Calculated properties

[r2SCAN meta-GGA] NiCu4Zn in Cmmm, #65: net magnetization = 0.0 μB/atom